| Compound | Space group | System | Method | Minimum of the magnetic-ion character at the VBM and at the CBM (DMFT, 0 if gapless or if the gap is set by a wide band) [%] |
|---|---|---|---|---|
| Co2ZrAl | Fm-3m, No. 225 | double counting: fixed, kelvin: 600 | r2SCAN+DMFT at 600 K with a fixed double counting | 0.00 |
| Fe3Al2Ge | P6_3/mmc, No. 194 | double counting: fixed, kelvin: 600 | r2SCAN+DMFT at 600 K with a fixed double counting | 0.00 |